1. ferroelectric orthorhombic ZrO2(110)/cubic GeTe(110) heterointerface: r2SCAN+rVV10 with HSE06 band edges band offset VBM(ZrO2) − VBM(GeTe) -4.09 eV, band offset CBM(ZrO2) − CBM(GeTe) 1.12 eV
2. C2/m CuNbO3(110) on F-43m GaSb(110): r2SCAN+rVV10 with HSE06 band edges band offset VBM(CuNbO3) − VBM(GaSb) -1.87 eV, band offset CBM(CuNbO3) − CBM(GaSb) -0.246 eV
3. anti-Ruddlesden-Popper Ca4P2O(110)/cubic BaSnO3(110) heterointerface, coincidence cell 2: r2SCAN+rVV10 with HSE06 band edges band offset VBM(Ca4P2O) − VBM(BaSnO3) 3.00 eV, band offset CBM(Ca4P2O) − CBM(BaSnO3) 2.46 eV
4. rhombohedral KPrO2(10-14)/cubic SrO(100) heterointerface: r2SCAN+rVV10 with HSE06 band edges (remark: 4f levels left out) band offset VBM(KPrO2) − VBM(SrO) -0.0284 eV, band offset CBM(KPrO2) − CBM(SrO) 0.221 eV
5. rock-salt KF(100)/orthorhombic BaSiN2(010) heterointerface: r2SCAN+rVV10 with HSE06 band edges band offset VBM(KF) − VBM(BaSiN2) -5.40 eV, band offset CBM(KF) − CBM(BaSiN2) -1.14 eV
6. orthorhombic CaCl2(100)/cubic GaAs(110) heterointerface, coincidence cell 2: r2SCAN+rVV10 with HSE06 band edges band offset VBM(CaCl2) − VBM(GaAs) -3.72 eV, band offset CBM(CaCl2) − CBM(GaAs) 2.02 eV
7. α-Zn2SiO4(11-20)/ferroelectric orthorhombic ZrO2(110) heterointerface: r2SCAN+rVV10 with HSE06 band edges band offset VBM(Zn2SiO4) − VBM(ZrO2) -0.348 eV, band offset CBM(Zn2SiO4) − CBM(ZrO2) -0.998 eV
8. α-BaCu2S2(001)/rhombohedral AlF3(0001) heterointerface: r2SCAN+rVV10 with HSE06 band edges band offset VBM(BaCu2S2) − VBM(AlF3) 7.93 eV, band offset CBM(BaCu2S2) − CBM(AlF3) -0.787 eV
9. rhombohedral LiCoO2(10-14)/cubic MgAl2O4(100) heterointerface: r2SCAN+rVV10 with HSE06 band edges band offset VBM(LiCoO2) − VBM(MgAl2O4) 2.01 eV, band offset CBM(LiCoO2) − CBM(MgAl2O4) -1.01 eV
10. tetragonal BiOI(001)/Ruddlesden-Popper Ca3Ti2O7(100) heterointerface: r2SCAN+rVV10 with HSE06 band edges band offset VBM(BiOI) − VBM(Ca3Ti2O7) -1.47 eV, band offset CBM(BiOI) − CBM(Ca3Ti2O7) -3.49 eV
11. cubic AlAs(110)/rhombohedral CuGaO2(01-12) heterointerface: r2SCAN+rVV10 with HSE06 band edges band offset VBM(AlAs) − VBM(CuGaO2) 0.457 eV, band offset CBM(AlAs) − CBM(CuGaO2) -0.00338 eV
12. rhombohedral CdCN2(01-12)/monoclinic BiVO4(010) heterointerface: r2SCAN+rVV10 with HSE06 band edges band offset VBM(CdCN2) − VBM(BiVO4) 1.41 eV, band offset CBM(CdCN2) − CBM(BiVO4) 1.87 eV
13. tetragonal ZrO2(001)/α-ZnAl2S4(100) heterointerface: r2SCAN+rVV10 with HSE06 band edges band offset VBM(ZrO2) − VBM(ZnAl2S4) -1.46 eV, band offset CBM(ZrO2) − CBM(ZnAl2S4) 0.820 eV
14. rock-salt KH(100)/rhombohedral Bi2Te3(0001) heterointerface: r2SCAN+rVV10 with HSE06 band edges band offset VBM(KH) − VBM(Bi2Te3) 0.288 eV, band offset CBM(KH) − CBM(Bi2Te3) 4.53 eV
15. rhombohedral Bi2Se3(0001)/cubic BN(110) heterointerface: r2SCAN+rVV10 with HSE06 band edges band offset VBM(Bi2Se3) − VBM(BN) 1.94 eV, band offset CBM(Bi2Se3) − CBM(BN) -3.63 eV
16. cubic AgBr(100)/cubic CaSe(100) heterointerface: r2SCAN+rVV10 with HSE06 band edges band offset VBM(AgBr) − VBM(CaSe) -0.153 eV, band offset CBM(AgBr) − CBM(CaSe) -1.06 eV
17. rhombohedral La2GeI2(0001)/hexagonal WSe2(0001) heterointerface: r2SCAN+rVV10 with HSE06 band edges band offset VBM(La2GeI2) − VBM(WSe2) 0.0543 eV, band offset CBM(La2GeI2) − CBM(WSe2) -0.726 eV
18. orthorhombic Si2N2O(110)/ferroelectric orthorhombic ZrO2(110) heterointerface, coincidence cell 3: r2SCAN+rVV10 with HSE06 band edges band offset VBM(Si2N2O) − VBM(ZrO2) 0.913 eV, band offset CBM(Si2N2O) − CBM(ZrO2) 2.06 eV
19. cubic CsF(110)/cubic CsAu(110) heterointerface, coincidence cell 2: r2SCAN+rVV10 with HSE06 band edges band offset VBM(CsF) − VBM(CsAu) -4.06 eV, band offset CBM(CsF) − CBM(CsAu) 2.21 eV
20. hexagonal CaAgAs(10-10)/cubic GeTe(111) heterointerface: r2SCAN+rVV10 with HSE06 band edges band offset VBM(CaAgAs) − VBM(GeTe) 0.169 eV
21. Fm-3m K2Se(110) on Pbca HfO2(010): r2SCAN+rVV10 with HSE06 band edges band offset VBM(K2Se) − VBM(HfO2) 1.92 eV, band offset CBM(K2Se) − CBM(HfO2) -1.13 eV
22. rhombohedral KLaO2(0001)/orthorhombic SrN6(001) heterointerface: r2SCAN+rVV10 with HSE06 band edges band offset VBM(KLaO2) − VBM(SrN6) 3.72 eV, band offset CBM(KLaO2) − CBM(SrN6) 3.93 eV
23. Fm-3m NaCl(110) on R-3m SrUO4(11-20): r2SCAN+rVV10 with HSE06 band edges band offset VBM(NaCl) − VBM(SrUO4) 0.267 eV, band offset CBM(NaCl) − CBM(SrUO4) 3.59 eV
24. Fd-3m Ge(110) on Pnma CaTiO3(001): r2SCAN+rVV10 with HSE06 band edges band offset VBM(Ge) − VBM(CaTiO3) 3.91 eV, band offset CBM(Ge) − CBM(CaTiO3) 0.650 eV
25. P63/mmc GaSe(0001) on Fm-3m Cs2PtCl6(111): r2SCAN+rVV10 with HSE06 band edges band offset VBM(GaSe) − VBM(Cs2PtCl6) 2.13 eV, band offset CBM(GaSe) − CBM(Cs2PtCl6) 0.773 eV
26. Fm-3m LaN(100) on F-43m SiGe(110), fit 2: r2SCAN+rVV10 with HSE06 band edges band offset VBM(LaN) − VBM(SiGe) -0.873 eV, band offset CBM(LaN) − CBM(SiGe) -1.24 eV
27. cubic Ge(110)/cubic SiGe(110) heterointerface: r2SCAN+rVV10 with HSE06 band edges band offset VBM(Ge) − VBM(SiGe) 0.455 eV, band offset CBM(Ge) − CBM(SiGe) 0.118 eV
28. trigonal CaMg2As2(0001)/cubic BN(100) heterointerface: r2SCAN+rVV10 with HSE06 band edges band offset VBM(CaMg2As2) − VBM(BN) 0.882 eV, band offset CBM(CaMg2As2) − CBM(BN) -3.07 eV
29. tetragonal K2MgH4(001)/C-type Lu2O3(110) heterointerface: r2SCAN+rVV10 with HSE06 band edges band offset VBM(K2MgH4) − VBM(Lu2O3) 1.04 eV, band offset CBM(K2MgH4) − CBM(Lu2O3) -0.0715 eV
30. Immm Na2PtO2(001) on C2/c SrAl4O7(001): r2SCAN+rVV10 with HSE06 band edges band offset VBM(Na2PtO2) − VBM(SrAl4O7) 1.47 eV, band offset CBM(Na2PtO2) − CBM(SrAl4O7) -0.935 eV
31. orthorhombic ThS2(001)/hexagonal MoSe2(0001) heterointerface: r2SCAN+rVV10 with HSE06 band edges band offset VBM(ThS2) − VBM(MoSe2) 0.139 eV, band offset CBM(ThS2) − CBM(MoSe2) 0.385 eV
32. cubic NaF(100)/ferroelectric orthorhombic ZrO2(100) heterointerface: r2SCAN+rVV10 with HSE06 band edges band offset VBM(NaF) − VBM(ZrO2) -2.51 eV, band offset CBM(NaF) − CBM(ZrO2) 0.822 eV